According to MS2, SrScGa2 [Amm2] (remark: doubtful: it includes the strain energy of another functional's geometry) has an energy of formation of -0.4 eV/atom.
At the DFT-LDA level, Co₃GaSc₂ [R3̄m, No. 166] (remark: without LO-TO splitting) shows a top optical phonon of 371 cm-1.
At the GGA-PBEsol level, As₂B₄InPSb₂ [P1, No. 1] shows an energy of formation of 0.2 eV/atom.
According to HSE, CuNiSb₂ [P3̄m1, No. 164] has a lowest optical phonon at the zone centre (negative if imaginary) of 110.3 cm⁻¹.